First-principles data

tetragonal V₂TiSb in P4₂/mmc, neutral vanadium-on-titanium antisite, 32-atom cell, from the pure elements by GGA-PBEsol → defect formation enthalpy ΔHf 0.1 eV
BaAgAuSnSe4 in C2, neutral Ag vacancy, 32-atom cell, from the pure elements by r²SCAN+rVV10 → defect formation enthalpy ΔHf 0.5 eV
monoclinic ZnHg₃CdS₅ in Cm, neutral mercury-site vacancy (site 3 of 3), 30-atom cell, from the pure elements by r²SCAN+rVV10 → defect formation enthalpy ΔHf 2.6 eV
monoclinic Zn₂Pt₇Sr₃ in C2/m, neutral zinc self-interstitial, 48-atom cell, from the pure elements by HSE06 (remark: doubtful: it includes the strain energy of another functional's geometry) → defect formation enthalpy ΔHf 2.5 eV
tetragonal In₆Pt in P4/mmm, neutral indium-site vacancy (site 1 of 3), 28-atom cell, Pt-rich by r²SCAN+SOC → defect formation enthalpy ΔHf -0.2 eV
orthorhombic NiCoSi₄ in Pmmn, neutral carbon at an interstitial site, 24-atom cell, from the pure elements by r²SCAN (remark: doubtful: it includes the strain energy of another functional's geometry) → defect formation enthalpy ΔHf 4.3 eV
triclinic ZnCd₅Se₆ in P1, neutral selenium-site vacancy (site 4 of 6), 24-atom cell, from the pure elements by SCAN+rVV10 (remark: doubtful: it includes the strain energy of another functional's geometry) → defect formation enthalpy ΔHf 3.1 eV
As₂Te₃, neutral arsenic-site vacancy in a sheet, 35-atom cell, As-rich by HSE06 (remark: doubtful: it includes the strain energy of another functional's geometry) → defect formation enthalpy ΔHf 1.3 eV
cubic La₃CaSe₄ in Pm-3m, neutral xenon at an interstitial site, 32-atom cell, from the pure elements by PET-OMAD-S (machine-learned potential) → defect formation enthalpy ΔHf 5.7 eV
Ag12Zn3Ga in P4/mmm, neutral Ag vacancy (site 4 of 5), 32-atom cell, from the pure elements by optPBE-vdW (remark: doubtful: it includes the strain energy of another functional's geometry) → defect formation enthalpy ΔHf 0.4 eV
tetragonal In₂Ti₄Hf₂C in I4/mmm, neutral titanium-on-hafnium antisite, 36-atom cell, from the pure elements by r²SCAN → defect formation enthalpy ΔHf 0.0 eV
tetragonal Ga₁₂TiY₃ in P4/mmm, neutral gallium self-interstitial, 32-atom cell, from the pure elements by r²SCAN → defect formation enthalpy ΔHf 0.5 eV
rhombohedral Al₂Bi₂SrO₇ in R32, neutral bismuth-site vacancy, 48-atom cell, from the pure elements by GGA-PBEsol → defect formation enthalpy ΔHf 7.9 eV
orthorhombic Rh₄RuV₃ in Amm2, neutral vanadium-site vacancy (site 1 of 3), 32-atom cell, from the pure elements by r²SCAN (remark: doubtful: the cells may be in different spin or electronic states, so their differences needn't come from the stated change) → defect formation enthalpy ΔHf 2.3 eV
monoclinic AuPd₈Ca₃ in Cm, neutral calcium-site vacancy (next to 3 Au, 1 Ca and 12 Pd), 36-atom cell, from the pure elements by r²SCAN+SOC (remark: doubtful: it includes the strain energy of another functional's geometry) → defect formation enthalpy ΔHf 3.9 eV
tetragonal Al₂CuPt₂ in P4/mbm, neutral aluminum-site vacancy, 30-atom cell, from the pure elements by r²SCAN → defect formation enthalpy ΔHf 2.3 eV
monoclinic Ga₃InAs₂Sb₂ in C2, neutral indium-on-arsenic antisite, 32-atom cell, from the pure elements by GGA-PBEsol (remark: doubtful) → defect formation enthalpy ΔHf 1.6 eV
Mo3Ru in Pm-3n, neutral Mo-on-Ru antisite, 32-atom cell, Ru-rich by TM (remark: doubtful: it includes the strain energy of another functional's geometry) → defect formation enthalpy ΔHf 0.0 eV
hexagonal AlBa₃N₃ in P6₃/m, neutral aluminum self-interstitial, 42-atom cell, from the pure elements by MS0 (remark: doubtful: it includes the strain energy of another functional's geometry) → defect formation enthalpy ΔHf -0.2 eV
monoclinic CuRbCl₃ in C2/c, neutral rubidium-site vacancy, 40-atom cell, from the pure elements by GGA-PBEsol → defect formation enthalpy ΔHf 4.4 eV
orthorhombic Zn₂Cd₂S₃Se in Fmm2, neutral sulfur self-interstitial, 32-atom cell, from the pure elements by rev-vdW-DF2 (remark: doubtful: it includes the strain energy of another functional's geometry) → defect formation enthalpy ΔHf 1.4 eV
Au3Ag3In2 in P3m1, neutral Ag-on-In antisite (next to 3 Ag and 6 In), 32-atom cell, from the pure elements by TM (remark: doubtful: it includes the strain energy of another functional's geometry) → defect formation enthalpy ΔHf -0.3 eV
tetragonal Cu₃MoTi₄ in P4/mmm, neutral molybdenum-site vacancy, 32-atom cell, from the pure elements by SevenNet-0 (machine-learned potential) → defect formation enthalpy ΔHf 1.5 eV
monoclinic K₄HClBr₂ in P2/m, neutral copper at an interstitial site, 32-atom cell, from the pure elements by r²SCAN+D3(BJ) → defect formation enthalpy ΔHf 2.4 eV